compound  case  method  remark  result
free-standing (101) slab of polar orthorhombic (Pca21) HfO2 with 12 cation layers  c as the polar axis, unpassivated  one-shot HSE06 on r²SCAN+rVV10 orbitals and geometries  not checked against measurements; it may have no barrier to the lower form; only metastable; the k-mesh can miss a band edge  electron affinity (from the bulk band edge, polarization's positive face) -0.71 eV; electron affinity (from the bulk band edge, polarization's negative face) 3.39 eV
β-gallium(III) oxide  C–C complex (C_{O}–C_{O}), charge -1, spin 1/2, on the O site with 3 Ga at a mean 1.87 Å and the O site with 3 Ga at a mean 1.87 Å, about C2h symmetry, nucleus: O with 4 Ga at 1.86 to 2.25 Å, 2.8 Å from the atom with the most spin, mean of 4 alike  r²SCAN on HSE06 geometries  in a test radical the isotropic part was over 25% off the all-electron value  isotropic ¹⁷O hyperfine coupling a 1.08 MHz; axial ¹⁷O hyperfine coupling b (A∥ = a + 2b) -1.41 MHz
anatase-type TiO2 doped with 2 Ti-site Al and 2 O-site Cl per 8 formula units  energetically most favorable arrangement found, stress-free cell (P-1), referred to ideal anatase axes with a ≤ b, mechanically clamped single-domain response at 0 K  DFT-PBEsol  the same calculation in r2SCAN+rVV10 missed its lab check  permittivity between fields of ±1 MV/cm (along b) 20.6; polarization induced by 1 MV/cm (along b) 1.74 μC/cm²; energy density stored at 1 MV/cm (along b) 0.86 J/cm³
N–Rh pair (neutral atoms, isolated)  lowest potential curve found, separated-atom asymptote set to zero  scalar-relativistic CCSD(T)  not checked against measurements  interaction energy (0.45 Å apart) 866.4 eV; interaction energy (0.5 Å apart) 644.3 eV; interaction energy (0.6 Å apart) 356.4 eV; interaction energy (0.7 Å apart) 192.3 eV; interaction energy (0.8 Å apart) 103.6 eV; interaction energy (0.9 Å apart) 55.59 eV
gaseous Ru(CO)5  name: pentacarbonylruthenium  ωB97M-V//ωB97X-D3(BJ)  -  C 2p share of the extra electron's orbital in the relaxed anion 43 %; O 2p share of the extra electron's orbital in the relaxed anion 23 %; Ru 4d share of the extra electron's orbital in the relaxed anion 17 %; C 2s share of the extra electron's orbital in the relaxed anion 12 %; share of the extra electron's orbital in the relaxed anion that lies outside the free atoms' occupied shells 5 %; root-mean-square radius of the extra electron's orbital in the relaxed anion 1.9 Å
CuAu-I GaAlAs2  substitutional P on the Ga site (P_{Ga}), alloy with an ordered atomic arrangement  r²SCAN with HSE06 band edges  -  zero phonon line (hole capture at charge 0) 1.11 eV; relaxation energy (hole capture at charge 0) 0.97 eV; mean phonon energy (hole capture at charge 0) 7 meV; lower bound on the Huang Rhys factor (hole capture at charge 0) 140.2; classical barrier to nonradiative capture (hole capture at charge 0) 0.01 eV
oxygen vacancy with incorporated sulfur near the interface between amorphous Al2O3 and the amorphous In3GaZn2O8 beneath it  0.4 Å into the a-In3GaZn2O8 from interface 1  DFT-r2SCAN  one site in one model; one charge is only metastable; the glass itself may hold the carrier; the passivant doesn't stay bonded at the defect; includes a wider rearrangement of the stack; an unsure charge correction; the same calculation in HSE06 missed its lab check  transition level above valence band of amorphous In3GaZn2O8 (+4/+3) 1.46 eV
3-layer stack of BN in Ab Bc Ca stacking  notation starts at the bottom, capitals mark anions, charge added by symmetric dual gating, carriers thermalized at 300 K, structure kept fixed, step is the potential change from the lower vacuum to the upper, each extrapolated to the plane centered between the outermost atoms  rev-vdW-DF2  the same calculation in r2SCAN+rVV10 missed its lab check  electrostatic potential step with 3×10¹³ holes per cm² 22.7 mV; electrostatic potential step with 1×10¹³ holes per cm² 109.6 mV; electrostatic potential step with 0.3×10¹³ holes per cm² 216.3 mV; electrostatic potential step with no carriers 273.9 mV
Ba + Ba system (two neutral atoms in free space)  unrestricted formalism, lowest electronic state obtained  scalar-relativistic r²SCAN  -  expectation value of S² (2.4 Å apart) 2.02; expectation value of S² (2.6 Å apart) 2.04; expectation value of S² (2.8 Å apart) 2.07; expectation value of S² (3 Å apart) 2.23; expectation value of S² (3.25 Å apart) 2.35
amorphous Si2N2O network  one N2 molecule, at rest in the lowest-energy site of one cell, centered 2.38 Å from the nearest atom of the pristine glass, shortest contact N–O 2.51 Å  r²SCAN+rVV10  a learned potential made the glass; for the intact gas, which may also react with the glass  Bader charge of the molecule -0.07 e; bond length in the molecule 1.114 Å; largest displacement of an atom of the glass 0.19 Å; strain energy of the glass 0.22 eV
the gas-phase reaction CH3CHCH2 → CH2CH + CH3  -  a collision-limit estimate on PBE0-D3(BJ) with Lindemann falloff  not checked against measurements  log10 of an upper bound on the rate constant in s⁻¹ (300 °C, in 100 Pa of N2) -19.4
the gas-phase reaction AlH3(NCMe) → AlH3 + MeCN  NCMe: acetonitrile  a collision-limit estimate on r²SCAN-D4//PBE0-D3(BJ)  not checked against measurements  log10 of an upper bound on the high-pressure rate constant in s⁻¹ (200 °C) 6.1; log10 of an upper bound on the high-pressure rate constant in s⁻¹ (300 °C) 7.9; log10 of an upper bound on the high-pressure rate constant in s⁻¹ (400 °C) 9.2